With unimolecular rate theory on ωB97M(2)//PBE0-D3(BJ), we obtain for gaseous Al(N(CH3)2)2(CH3O) (10 Pa in 100 Pa of N2) (remark: the same calculation in ωB97M-V missed its lab check on main-group rates) a log10 k_uni (k_uni in s⁻¹, summed over all one-step decomposition channels) at 100 °C of -12.6, a log10 k_uni (k_uni in s⁻¹, summed over all one-step decomposition channels) at 200 °C of -7.2, a log10 k_uni (k_uni in s⁻¹, summed over all one-step decomposition channels) at 300 °C of -3.7, a log10 k_uni (k_uni in s⁻¹, summed over all one-step decomposition channels) at 400 °C of -1.2 and a temperature at which the total single-step unimolecular decomposition rate constant reaches 0.01 s⁻¹ of 365 °C.

With unimolecular rate theory on PBE0-D3(BJ), we obtain for gaseous BHCl2 (10 Pa in 100 Pa of N2) (remark: the same calculation in ωB97M-V missed its lab check on main-group rates) a log10 k_uni (k_uni in s⁻¹, summed over all one-step decomposition channels) at 100 °C of -38.4, a log10 k_uni (k_uni in s⁻¹, summed over all one-step decomposition channels) at 200 °C of -27.8, a log10 k_uni (k_uni in s⁻¹, summed over all one-step decomposition channels) at 300 °C of -20.9 and a log10 k_uni (k_uni in s⁻¹, summed over all one-step decomposition channels) at 400 °C of -16.2.

Calculations on gaseous CH3C(CH3)C(CH3)CH3 (10 Pa in 100 Pa of N2) with unimolecular rate theory on PBE0-D3(BJ) (remark: the same calculation in ωB97M-V missed its lab check on main-group rates; faster routes may be missing) yield a log10 k_uni (k_uni in s⁻¹, summed over all one-step decomposition channels) at 100 °C of -22.6, a log10 k_uni (k_uni in s⁻¹, summed over all one-step decomposition channels) at 200 °C of -15.1, a log10 k_uni (k_uni in s⁻¹, summed over all one-step decomposition channels) at 300 °C of -10.2, a log10 k_uni (k_uni in s⁻¹, summed over all one-step decomposition channels) at 400 °C of -6.7 and a temperature at which the total single-step unimolecular decomposition rate constant reaches 0.01 s⁻¹ of 605 °C.

Calculations on gaseous SiH2I2 (10 Pa in 100 Pa of N2) with unimolecular rate theory on ωB97M(2)//PBE0-D3(BJ) (remark: the same calculation in ωB97M-V missed its lab check on main-group rates) yield a log10 k_uni (k_uni in s⁻¹, summed over all one-step decomposition channels) at 100 °C of -21.0, a log10 k_uni (k_uni in s⁻¹, summed over all one-step decomposition channels) at 200 °C of -13.8, a log10 k_uni (k_uni in s⁻¹, summed over all one-step decomposition channels) at 300 °C of -9.3, a log10 k_uni (k_uni in s⁻¹, summed over all one-step decomposition channels) at 400 °C of -6.1 and a temperature at which the total single-step unimolecular decomposition rate constant reaches 0.01 s⁻¹ of 605 °C.

With unimolecular rate theory on ωB97M(2)//PBE0-D3(BJ), we obtain for gaseous AlHBr2 (10 Pa in 100 Pa of N2) (remark: the same calculation in ωB97M-V missed its lab check on main-group rates) a log10 k_uni (k_uni in s⁻¹, summed over all one-step decomposition channels) at 100 °C of -26.3, a log10 k_uni (k_uni in s⁻¹, summed over all one-step decomposition channels) at 200 °C of -18.3, a log10 k_uni (k_uni in s⁻¹, summed over all one-step decomposition channels) at 300 °C of -13.1 and a log10 k_uni (k_uni in s⁻¹, summed over all one-step decomposition channels) at 400 °C of -9.6.

With unimolecular rate theory on CCSD(T)//PBE0-D3(BJ), we obtain for gaseous SiH2Br2 (10 Pa in 100 Pa of N2) (remark: the same calculation in ωB97M-V missed its lab check on main-group rates) a log10 k_uni (k_uni in s⁻¹, summed over all one-step decomposition channels) at 100 °C of -24.3, a log10 k_uni (k_uni in s⁻¹, summed over all one-step decomposition channels) at 200 °C of -16.3, a log10 k_uni (k_uni in s⁻¹, summed over all one-step decomposition channels) at 300 °C of -11.2, a log10 k_uni (k_uni in s⁻¹, summed over all one-step decomposition channels) at 400 °C of -7.7 and a temperature at which the total single-step unimolecular decomposition rate constant reaches 0.01 s⁻¹ of 680 °C.

Calculations on gaseous SiH3Br (10 Pa in 100 Pa of N2) with unimolecular rate theory on CCSD(T)//PBE0-D3(BJ) (remark: the same calculation in ωB97M-V missed its lab check on main-group rates) yield a log10 k_uni (k_uni in s⁻¹, summed over all one-step decomposition channels) at 100 °C of -23.4, a log10 k_uni (k_uni in s⁻¹, summed over all one-step decomposition channels) at 200 °C of -15.9, a log10 k_uni (k_uni in s⁻¹, summed over all one-step decomposition channels) at 300 °C of -11.0, a log10 k_uni (k_uni in s⁻¹, summed over all one-step decomposition channels) at 400 °C of -7.6 and a temperature at which the total single-step unimolecular decomposition rate constant reaches 0.01 s⁻¹ of 680 °C.